Computed values

O6Sr2TiZr (#225) / rigid-ion Morse (force field) / average volume per atom 13 Å3/atom
Ti, (001) film, about 12 Å thick, with Ag for the outermost Ti / DFT (PBEsol) / DOS near E_F (about ±0.2 eV) 1.171 states/eV per atom
zinc-blende AlAs (F-43m), neutral As vacancy, 32-atom cell / DFT (PBEsol) / theoretical largest spacing between adjacent energy levels near the Fermi level 1.029 eV / theoretical E_LUMO − E_HOMO 0.000 eV; vs measured: undoped AlAs (F-43m): band gap 2.17 eV (298 K)
AlGa3N4 (#156), V_Ga (q = 0) (site 2 of 3), 32-atom cell / DFT-LDA (remark: doubtful: the moment doesn't fit the electron count, so bands are partly filled on this k-mesh) / M_tot per cell 1.617 Bohr magnetons / max. atomic spin moment m_s 0.350 Bohr magnetons
rock-salt tin carbide, Li_Sn, 1 in 16 / PBE+D3 (remark: doubtful: it includes the strain energy of another functional's geometry) / substitution energy -0.2 eV
K4Na4Si3GeAs8 (C2) / TPSS (remark: doubtful) / hole conductivity effective mass (directional harmonic mean) 1.351 m_e
Mg3HgS3Se (Pm), neutral Hg vacancy, 32-atom cell / HSE06@PBE / theoretical largest spacing between adjacent energy levels near the Fermi level 2.334 eV / theoretical E_LUMO − E_HOMO 2.334 eV
In5Mg, (10-10) film, about 10 Å thick ({11-20} on the underlying hexagonal axes) / DFT-LDA / DOS near E_F (about ±0.2 eV) 0.501 states/eV per atom